Simulation summary

Task: estimate the r2SCAN+rVV10 result for the band of the rock of CH3 bonded to C (mixed with the C-C stretch of CH2 bonded to C and Si; wag of CH2 bonded to C and Si; one mode per cell) at the reacting site after the step O-H* + O-Si(nPr)Cl2* → (O)2Si(nPr)Cl* + HCl (earlier: Si(nPr)Cl3 binds at O-H and loses Cl as HCl) on amorphous SiO2 with 4.1 OH per nm² (1.5 nm² cell) (remark: such values missed their lab check in r2SCAN+rVV10; one small patch, and a learned potential made the glass; the product may have lower forms).
Answer: harmonic wavenumber 1078 cm-1